Within DFT (PBE), orthorhombic PtIrSi2 (platinum iridium silicide) (Pmn2_1) ((001)-plane biaxial strain: +2%) is found to have a volume of 15.3 Å³/atom. tetragonal CaSn2O3 (calcium tin oxide) (P4/nmm) was studied in DFT-LDA, where its volume equals 15.9 Å³/atom.